compound	theory	result
trigonal BaMg₂Sb₂(0001)/tetragonal PbTiO₃(100) stack	r2SCAN+rVV10 with HSE06 band edges	valence band offset of the film with respect to the substrate 2.41 eV; conduction band offset of the film with respect to the substrate 0.720 eV
cubic Si(111) covered by TiO₂(110) (P4₂/mnm)	r2SCAN+rVV10	minimum distance across the interface d_min 1.70 angstrom